Simulation summary

When a (10-10) slab of Sr2CaAg6 (film thickness ca. 7 Å, Miller–Bravais indices {11-20} in the hexagonal parent, Cd substitution at the outermost Ag positions) is calculated with PBEsol (remark: doubtful), the density of states within about 0.2 eV of the Fermi energy is 0.667 states/eV per atom. We ran MS0 on the (101) surface of SrNi4Ga2 (space group I4/mcm) (13.1 Å film) and found that its density of states within about 0.2 eV of the Fermi energy is 0.743 states/eV per atom. We ran SCAN on monoclinic Ti4C2SnPb (space group #10) (remark: doubtful: it includes the strain energy of another functional's geometry) and found that its formation energy from the elements is -0.7 eV/atom. When N_O (site 3 of 5) in monoclinic Lu2TiSiO7 (space group #8) (site fraction 1/21) is calculated with vdW-DF-C09, the total magnetization of the cell is 1 Bohr magnetons and the max. atomic spin moment m_s is 0.666 Bohr magnetons. We ran r²SCAN+rVV10 on La_Ba in tetragonal Ba2TiRuO6 (space group #139) (site fraction 1/6) and found that its density of states within about 0.4 eV of the Fermi energy is 0.222 states/eV per atom, its spin polarization near the Fermi level is -95.61 %, its total magnetization of the cell is 5 Bohr magnetons and its max. atomic spin moment m_s is 1.110 Bohr magnetons. We ran HSE06 on a (110) slab of Sn3AsTe2 (~12 Å thick, indexed on the ordered crystal's axes, outermost Sn replaced by Pb) and found that its WF is 4.3 eV. When the (11-20) surface plane of trigonal YIr2O6 (space group #162) (7.8 Å slab) is calculated with MS-B86bl (remark: not the ground state), the density of states within about 0.2 eV of the Fermi energy is 0.322 states/eV per atom and the spin polarization near the Fermi level is -30.03 %. When monoclinic CsLiTeBr4Cl2 (space group #5) is calculated with mBEEF (remark: doubtful: the cell isn't fully relaxed), the calculated E_g is 2.9 eV. When V_Ga× (3-fold site) in tetragonal LaPdGa5 (space group #123) (28-atom cell, chemical potentials of the pure elements) is calculated with r²SCAN, the energy of formation is 0.8 eV. When a neutral Ga vacancy (5-fold site) in Ba2MgGa3Al4 (space group P-4m2) (30-atom cell) is calculated with r²SCAN+SOC, the density of states within about 0.4 eV of the Fermi energy is 0.334 states/eV per atom. When V_Pd× (site 4 of 4) in tetragonal La2ZrPd9 (space group #123) (24-atom cell, chemical potentials of the pure elements) is calculated with OFR2 (remark: doubtful: it includes the strain energy of another functional's geometry), the energy of formation is 1.9 eV. We ran r²SCAN on V_W× in tetragonal WMoAl2 (space group #99) (32 atoms per supercell) and found that its mean outward relaxation of the nearest neighbours around the defect is -0.029 Å and its maximum host-atom displacement is 0.137 Å. When orthorhombic Fe2Co2Pd4AsP3 (space group #42) is calculated with AM05, the density of states within about 0.4 eV of the Fermi energy is 0.659 states/eV per atom. We ran r²SCAN on S_Te× (next to 2 Mo and 1 W) in a sheet of WMoS2Te2 (36-atom cell, chemical potentials of the pure elements) and found that its energy of formation is -1.5 eV. When the (100) surface plane of tetragonal Ta4Cr (space group #87) (3.6 Å slab) is calculated with HSE06, the magnetization M is 1.0 μ_B/atom. We ran r²SCAN on monoclinic Y6GaTe5 (space group #12) and found that its smallest interatomic separation is 2.845 Å. When the (100) surface plane of tetragonal LaIrRhAs2 (space group #129) (6.5 Å slab) is calculated with HISS, the calculated E_g is 0.0 eV. We ran PBEsol on Rb2N3I (space group P4/mbm) and found that its calculated largest spacing between adjacent energy levels near the Fermi level is 4.067 eV and its calculated energy gap between occupied and unoccupied states is 4.067 eV. When V_Rh× (site 3 of 3) in orthorhombic Rh4Sn5 (space group #69) (Rh-rich limit, 36-atom supercell) is calculated with MACE-MPA-0 (machine-learned potential), the energy of formation is 1.0 eV. We ran HSE06 on the (001) surface plane of monoclinic Rb2MoO2S2 (space group #15) (12.7 Å slab) and found that its surface energy per unit area is 0.1 J/m². When the (100) surface plane of tetragonal KRh2P2 (space group #139) (7.8 Å slab) is calculated with HSE06, the calculated E_g is 0.0 eV. When the (010) surface of Sc4HfN5 (space group Immm) (4.5 Å film) is calculated with PET-OMAD-S (machine-learned potential), the surface energy per unit area is 1.4 J/m². We ran SG4 on the (010) surface of Sc6PAs5 (space group C2/m) (5.7 Å film) and found that its density of states within about 0.2 eV of the Fermi energy is 0.514 states/eV per atom. We ran vdW-DF2 on the (11-20) surface plane of hexagonal Ta2BP (space group #194) (8.3 Å slab) and found that its WF is 4.3 eV.